DFT results

compound, symmetry, functional, result
C5H9LuN2O8, C2221, r²SCAN+rVV10, average Bader charge of N -1.35 e; average Bader charge of H 0.28 e; average Bader charge of Lu 2.34 e; average Bader charge of C 1.64 e; average Bader charge of O -1.29 e
hexagonal Ta3SiS6, P6_3/mcm, r2SCAN meta-GGA, average Bader charge of Ta 1.66 e; average Bader charge of Si 1.14 e; average Bader charge of S -1.02 e